Within r2SCAN+rVV10, NiSeS (Imma) is found to have a density of 5.16 g cm⁻³, a ΔE vs. competing phases of 72 meV per atom, a cohesive energy (E_coh) of 3.89 eV/atom and a DOS(E_F) of 0.32 per eV per atom.
K2SnNb3O8F (Cm) was studied in r²SCAN, where its density equals 5.17 g cm⁻³, its ΔE vs. competing phases equals 113 meV per atom, its cohesive energy (E_coh) equals 5.77 eV/atom and its DOS(E_F) equals 0.26 per eV per atom.
Within r²SCAN, AgPbZn2O4 (I-42m) is found to have a density of 7.27 g cm⁻³, a ΔE vs. competing phases of 166 meV per atom, a cohesive energy (E_coh) of 3.52 eV/atom and a DOS(E_F) of 0.18 per eV per atom.
Within r²SCAN, V3AlB8 (P-6m2) is found to have a density of 4.37 g cm⁻³, a ΔE vs. competing phases of 67 meV per atom, a cohesive energy (E_coh) of 6.12 eV/atom and a DOS(E_F) of 0.34 per eV per atom.
Within r²SCAN, Bi2WO6 (Pbcn) is found to have a density of 9.19 g cm⁻³, a ΔE vs. competing phases of 40 meV per atom and a cohesive energy (E_coh) of 5.09 eV/atom. As measured, Bi2WO6 (Pca21) has a density of 9.5 g/cm³.
RbLi2I2Br (Pmn21) was studied in r2SCAN+rVV10, where its density equals 3.33 g cm⁻³, its ΔE vs. competing phases equals 50 meV per atom and its cohesive energy (E_coh) equals 2.97 eV/atom.
IrTe3 (P21/c) was studied in r2SCAN+rVV10, where its density equals 9.44 g cm⁻³, its ΔE vs. competing phases equals 17 meV per atom, its cohesive energy (E_coh) equals 4.04 eV/atom and its DOS(E_F) equals 0.06 per eV per atom. Measurements on IrTe3 (phase not stated) find a density of 9.5 g/cm³ (298 K).
In2P12N21 (C2/m) was studied in r²SCAN, where its density equals 3.37 g cm⁻³, its ΔE vs. competing phases equals -4 meV per atom and its cohesive energy (E_coh) equals 4.63 eV/atom.
ilmenite-type TiSnO3 (R-3) was studied in r²SCAN, where its density equals 4.43 g cm⁻³, its ΔE vs. competing phases equals 11 meV per atom and its cohesive energy (E_coh) equals 5.84 eV/atom.
Sn2GeRuS4 (P1) was studied in r²SCAN, where its density equals 5.05 g cm⁻³, its ΔE vs. competing phases equals 113 meV per atom and its cohesive energy (E_coh) equals 3.96 eV/atom.
Within r²SCAN, Ca2Rh3In (R-3m) is found to have a density of 7.29 g cm⁻³, a ΔE vs. competing phases of 9 meV per atom, a cohesive energy (E_coh) of 4.34 eV/atom and a DOS(E_F) of 0.52 per eV per atom.
CaGeN2 (I-42d) was studied in r²SCAN, where its density equals 4.45 g cm⁻³ and its cohesive energy (E_coh) equals 4.68 eV/atom.
Within r2SCAN+rVV10, AgIn (Cmcm) is found to have a density of 9.03 g cm⁻³, a ΔE vs. competing phases of 36 meV per atom, a cohesive energy (E_coh) of 2.93 eV/atom and a DOS(E_F) of 0.29 per eV per atom.
Within r2SCAN+U, Nb6V3O11 (P1) is found to have a density of 6.22 g cm⁻³ and a ΔE vs. competing phases of 37 meV per atom.
Within r²SCAN, HgAl2SiSb4 (I-42m) is found to have a density of 5.36 g cm⁻³, a ΔE vs. competing phases of 59 meV per atom and a cohesive energy (E_coh) of 2.89 eV/atom.
LiNi7O8 (Fm-3m) was studied in r²SCAN, where its density equals 6.40 g cm⁻³, its ΔE vs. competing phases equals 8 meV per atom, its cohesive energy (E_coh) equals 4.82 eV/atom and its DOS(E_F) equals 0.31 per eV per atom.
Within r2SCAN+U, BeMn(BO3)2 (R-3) is found to have a density of 3.94 g cm⁻³ and a ΔE vs. competing phases of 182 meV per atom.
Within HSE, monoclinic WO2 (P21/c) is found to have a density of 10.86 g cm⁻³ and a ΔE vs. competing phases of 29 meV per atom. Measurements on it find a density of 10.82 g/cm³ (δ, theoretical (X-ray) density).
Gd2Si2O7 (P21/c) was studied in r²SCAN, where its density equals 6.14 g cm⁻³, its ΔE vs. competing phases equals 12 meV per atom and its cohesive energy (E_coh) equals 6.82 eV/atom. In experiments on Gd2Si2O7 (phase not stated), the density is 5.34 g/cm³.
K4CaP14 (P1) was studied in r²SCAN, where its density equals 1.85 g cm⁻³ and its cohesive energy (E_coh) equals 3.27 eV/atom.
Within rev-vdW-DF2, KBi(CO3)2 (P21) is found to have a density of 4.13 g cm⁻³ and a ΔE vs. competing phases of 14 meV per atom.
Within r2SCAN+U, Pb2FeNbO6 (I4mm) is found to have a density of 8.10 g cm⁻³ and a ΔE vs. competing phases of 25 meV per atom. Experimentally, PbNb0.5Fe0.5O3 (alloy, rhombohedral perovskite, R3m) has a density of 8.47 g/cm³ (ceramic, 298 K, X-ray density, X-ray diffraction).
Within r²SCAN, Cu5Al9TiS20 (Cm) is found to have a density of 3.40 g cm⁻³, a ΔE vs. competing phases of 39 meV per atom, a cohesive energy (E_coh) of 4.31 eV/atom and a DOS(E_F) of 0.48 per eV per atom.
Within r²SCAN, Lu6TcO12 (R-3) is found to have a density of 9.14 g cm⁻³, a ΔE vs. competing phases of 1 meV per atom and a cohesive energy (E_coh) of 6.82 eV/atom.